Simulation summary

cubic potassium hexabromoselenate (K₂SeBr₆) (No. 225), +2% uniaxial strain along [111], other dimensions held; GLLB-SC (remark: doubtful); conduction-band effective mass 0.42 m0
MoSeTe (P-6m2), +0.5% biaxial strain in the (0001) plane; PBE+D3(BJ); conduction-band effective mass 0.71 m0
orthorhombic GeSi₂O₆ (No. 21); PBE; conduction-band effective mass 0.54 m0
rhombohedral PbCaZr₂O₆ (No. 160); PBEsol (remark: doubtful); conduction-band effective mass 0.48 m0